DFT results

TlAuS2 (P4/mbm) by r2SCAN+rVV10 => ε$_{1}$ at 633 nm 16, imaginary part of the relative permittivity at 633 nm 7.1
PuPO (Cmcm) by r²SCAN => ΔE$_{f}$ -2.33 eV/atom
SrSnIrO6 (P-31c) by r2SCAN shifted to the HSE06 gap => refractive index in the long-wavelength limit 2.30, high-frequency dielectric constant 5.31, 589 nm refractive index 2.92, birefringence Δn at long wavelengths 0.292, 589 nm birefringence 0.965, lowest photon energy with direct absorption coefficient α$_{dir}$ ≥ 1 μm⁻¹ 2.05 eV
Na$_{4}$GaIr$_{3}$S$_{8}$ (R$\bar{3}$m) by r2SCAN shifted to the HSE06 gap => calculated optical absorption onset relative to E$_{g}$ 0.04 eV, lowest photon energy with direct absorption coefficient α$_{dir}$ ≥ 10 μm⁻¹ 2.99 eV, coefficient of direct absorption for 589 nm light 0.00 per μm, theoretical maximum power conversion efficiency of a 0.5 μm thick solar cell from direct absorption 14.9 %